one Sr atom on free-standing monolayer 1T-TiS2 with one S vacancy in the upper face, where it lands from above by r2SCAN+rVV10 => net Bader charge of Sr 1.61 e, shortest Sr-S distance 3.25 Å, shortest Sr-Ti distance 3.43 Å
monoclinic HfO2 (P21/c), strontium–nitrogen defect pair (SrHf–NO), charge -1, on the O site with 3 Hf at 2.04 to 2.14 Å, atom: Sr with 6 O at 2.27 to 2.64 Å and 1 N at 2.68 Å, part of the defect by r2SCAN => net Bader charge on Sr in the ground state 1.60 e